Y2GaAl3N6 [P3m1, #156]; DFT (LDA); second-order elastic constant C13 101.2 GPa; second-order elastic constant C33 489.1 GPa; second-order elastic constant C44 109.7 GPa; Poisson's ratio νH in the Hill approximation 0.278; aggregate compressional wave velocity VP 8.184 km/s; polycrystalline shear wave velocity 4.535 km/s
YLiOSe [P3m1]; DFT (PBE); second-order elastic constant C13 19.45 GPa; second-order elastic constant C33 205.8 GPa; second-order elastic constant C44 7.02 GPa; Poisson's ratio νH in the Hill approximation 0.383